Computed values

We ran r²SCAN on Cu2Pd5V in I4/mmm and found that its mean Bader basin volume (V) is 10.1 Å³, its mean Bader basin volume (Pd) is 15.8 Å³ and its mean Bader basin volume (Cu) is 11.1 Å³.